## the reaction SiCl3OC(CH3)(CHC(CH3)(O))* → SiCl2OC(CH3)(CHC(CH3)(O))* + Cl* on Si-terminated CoSi2(111)
harmonic transition-state theory on rev-vdW-DF2 results
remark: this method missed its lab check on barriers; a lower, chelated state may have been missed
lg(k_fwd/s⁻¹) at 200 °C: 1.8
lg(k_fwd/s⁻¹) at 300 °C: 3.7
lg(k_fwd/s⁻¹) at 400 °C: 5.0

## the reaction Al(acac)(CH3)* → Al(acac)* + CH3* on Ru(0001), acac: acetylacetonate
harmonic transition-state theory on rev-vdW-DF2 results
remark: this method missed its lab check on barriers
lg(k_fwd/s⁻¹) at 200 °C: 3.6
lg(k_fwd/s⁻¹) at 300 °C: 5.2
lg(k_fwd/s⁻¹) at 400 °C: 6.3
log10 of the reverse rate constant in s⁻¹ at 300 °C, per site at unit coverages: 7.3

## decomposition of chemisorbed or physisorbed COOH to surface-bound CO2 and H on Al/Co-terminated CoAl(110)
harmonic transition-state theory on rev-vdW-DF2 results
remark: this method missed its lab check on barriers
lg(k_fwd/s⁻¹) at 200 °C: 4.1
lg(k_fwd/s⁻¹) at 300 °C: 5.7
lg(k_fwd/s⁻¹) at 400 °C: 6.8
log10 of the reverse rate constant in s⁻¹ at 300 °C, per site at unit coverages: -0.1

## CHCO* fragmentation step giving CH* + CO* on an Rh(111) slab
harmonic transition-state theory on r2SCAN+rVV10//rev-vdW-DF2 results
remark: the same calculation in rev-vdW-DF2 missed its lab check on barriers; the slab's lower magnetic state isn't used
lg(k_fwd/s⁻¹) at 200 °C: 11.4
lg(k_fwd/s⁻¹) at 300 °C: 11.8
lg(k_fwd/s⁻¹) at 400 °C: 12.0
log10 of the reverse rate constant in s⁻¹ at 300 °C, per site at unit coverages: -0.2

## Ti(NH3)F4(ads) → TiF4(ads) + NH3(ads) on mixed-terminated (N/Ti) TiN(100)
harmonic transition-state theory on r2SCAN+rVV10//rev-vdW-DF2 results
remark: the same calculation in rev-vdW-DF2 missed its lab check on barriers
lg(k_fwd/s⁻¹) at 200 °C: -0.9
lg(k_fwd/s⁻¹) at 300 °C: 1.5
lg(k_fwd/s⁻¹) at 400 °C: 3.2

## the reaction (EtCp)* → cyclo[C(CHCH3)CHCHCHCH]* + H* on Ru/Si-terminated CsCl-type RuSi(110)
harmonic transition-state theory on optB88-vdW//rev-vdW-DF2 results
remark: the same calculation in rev-vdW-DF2 missed its lab check on barriers
lg(k_fwd/s⁻¹) at 200 °C: 8.9
lg(k_fwd/s⁻¹) at 300 °C: 9.7
lg(k_fwd/s⁻¹) at 400 °C: 10.3
log10 of the reverse rate constant in s⁻¹ at 300 °C, per site at unit coverages: 10.3

## I elimination from cyclo[C(CH2CH3)(SiI3)CHCHCHCH]* to give cyclo[C(CH2CH3)(SiI2)CHCHCHCH]* + I* on the Si-terminated (011) face of IrSi (b < a < c)
harmonic transition-state theory on RPBE//rev-vdW-DF2 results
lg(k_fwd/s⁻¹) at 200 °C: 3.4
lg(k_fwd/s⁻¹) at 300 °C: 5.2
lg(k_fwd/s⁻¹) at 400 °C: 6.5
log10 of the reverse rate constant in s⁻¹ at 300 °C, per site at unit coverages: -9.4
log10 γ at 300 °C, γ = reaction probability per gas-surface collision: -15.2

## CH2(ads) → CH(ads) + H(ads) on Al-terminated Al3Ti(110)
harmonic transition-state theory on RPBE//rev-vdW-DF2 results
lg(k_fwd/s⁻¹) at 200 °C: 6.6
lg(k_fwd/s⁻¹) at 300 °C: 7.7
lg(k_fwd/s⁻¹) at 400 °C: 8.5
log10 of the reverse rate constant in s⁻¹ at 300 °C, per site at unit coverages: 11.0

## decomposition of chemisorbed or physisorbed CH3CHCH2N(CH3)CH3 to surface-bound CH3CHCHN(CH3)CH3 and H on Ni/Si-terminated NiSi(111)
harmonic transition-state theory on RPBE//rev-vdW-DF2 results
remark: the barrier may be too low, as DFT didn't follow the whole path
lg(k_fwd/s⁻¹) at 200 °C: 4.9
lg(k_fwd/s⁻¹) at 300 °C: 6.6
lg(k_fwd/s⁻¹) at 400 °C: 7.9
log10 of the reverse rate constant in s⁻¹ at 300 °C, per site at unit coverages: 6.9

## Al(N(CH3)2)F_ads → Al(N(CH3)2)_ads + F_ads on Al3Ta(110) (Al termination)
harmonic transition-state theory on r2SCAN+rVV10//rev-vdW-DF2 results
remark: the same calculation in rev-vdW-DF2 missed its lab check on barriers
lg(k_fwd/s⁻¹) at 200 °C: 1.7
lg(k_fwd/s⁻¹) at 300 °C: 3.5
lg(k_fwd/s⁻¹) at 400 °C: 4.8
log10 of the reverse rate constant in s⁻¹ at 300 °C, per site at unit coverages: 12.0

## surface decomposition of SiBr2I2* to SiBr2I* + I* on the Si termination of TiSi2(111) in the C54 phase
harmonic transition-state theory on optB88-vdW//rev-vdW-DF2 results
remark: the same calculation in rev-vdW-DF2 missed its lab check on barriers
lg(k_fwd/s⁻¹) at 200 °C: 11.8
lg(k_fwd/s⁻¹) at 300 °C: 12.0
lg(k_fwd/s⁻¹) at 400 °C: 12.2
log10 of the reverse rate constant in s⁻¹ at 300 °C, per site at unit coverages: 1.3
log10 γ at 300 °C, γ = reaction probability per gas-surface collision: -0.1

## the reaction Co(CH3N(CH3)CH2CHN(CH3)CH3)Cl* → Co(CH3N(CH3)CH2CHN(CH3)CH3)* + Cl* on Co(0001)
harmonic transition-state theory on optB88-vdW//rev-vdW-DF2 results
remark: the same calculation in rev-vdW-DF2 missed its lab check on barriers
lg(k_fwd/s⁻¹) at 200 °C: 11.4
lg(k_fwd/s⁻¹) at 300 °C: 11.6
lg(k_fwd/s⁻¹) at 400 °C: 11.8
log10 of the reverse rate constant in s⁻¹ at 300 °C, per site at unit coverages: 10.0

## reaction Mo(PhEt)2* → Mo(cyclo[C(CHCH3)CHCHCHCHCH])(PhEt)* + H* on Mo(110) precovered with 9.1 H per nm², 1.75 nm² cell, PhEt: ethylbenzene
harmonic transition-state theory on RPBE//rev-vdW-DF2 results
remark: may be too fast, as any rise to the separated fragments isn't counted; the reactant is unbound in this method, so this means little
lg(k_fwd/s⁻¹) at 200 °C: 10.5
lg(k_fwd/s⁻¹) at 300 °C: 11.0
lg(k_fwd/s⁻¹) at 400 °C: 11.3

## CHNC(ads) → CH(ads) + CN(ads) on mixed-terminated (Co/Si) CoSi(100)
harmonic transition-state theory on RPBE//rev-vdW-DF2 results
lg(k_fwd/s⁻¹) at 200 °C: 4.1
lg(k_fwd/s⁻¹) at 300 °C: 5.8
lg(k_fwd/s⁻¹) at 400 °C: 7.0
log10 of the reverse rate constant in s⁻¹ at 300 °C, per site at unit coverages: 4.6

## the reaction NbCp(CO)* → Nb(Cp)* + CO* on Si-terminated NbSi2(10-12)
harmonic transition-state theory on optB88-vdW//rev-vdW-DF2 results
remark: the same calculation in rev-vdW-DF2 missed its lab check on barriers; the surface itself rearranges; no saddle, as the path falls straight to the products
lg(k_fwd/s⁻¹) at 200 °C: 9.7
lg(k_fwd/s⁻¹) at 300 °C: 10.4
lg(k_fwd/s⁻¹) at 400 °C: 10.9

## reaction Cu(dmap)2* → Cu(dmap)* + dmap* on Cu(111), dmap: 1-dimethylamino-2-propoxide
harmonic transition-state theory on rev-vdW-DF2 results
remark: this method missed its lab check on barriers; the saddle has no imaginary mode on a rigid slab
lg(k_fwd/s⁻¹) at 200 °C: 9.4
lg(k_fwd/s⁻¹) at 300 °C: 9.9
lg(k_fwd/s⁻¹) at 400 °C: 10.2
log10 of the reverse rate constant in s⁻¹ at 300 °C, per site at unit coverages: 6.7
log10 γ at 300 °C, γ = reaction probability per gas-surface collision: 0.0